C3Ge2Pb5 in P3m1 (under an applied pressure of 1.5 GPa) was studied in optB86b-vdW, where its density of states within about 0.2 eV of the Fermi level equals 0.210 states/eV per atom.

Within rigid-ion Morse (force field), GeSi2O6 in C2 is found to have a volume of 13.7 Å³/atom.